Task: estimate the PBEsol ΔSCF on r²SCAN+rVV10 geometries result for an F atom (bonded to N of the surface; accepting an H bond from O) of reacted F2 (split into HF (with H from the slab, with no bond to the surface) and F (on N)) on (0001)-oriented β-Si3N4 with surface concentrations of 6.0 × 10¹⁴ OH/cm² and 6.0 × 10¹⁴ NH/cm² (surface coverage 0.67 nm⁻²) (remark: its lab check passed, but had no case like this; the surface is metastable, as it has a lower form; other products may be lower; less sure, as electrons probably drifted into a level that the hole pulls down).
Answer: fluorine 1s ionisation energy referred to the adsorbate-free surface's vacuum level after calibration against a single measured line 691.81 eV